First-principles data

Zr-Cu-Ni-Ga compound Zr₈CuNiGa₂ (P422) by PET-OMat-S (machine-learned potential) -> formation energy -0.32 eV per atom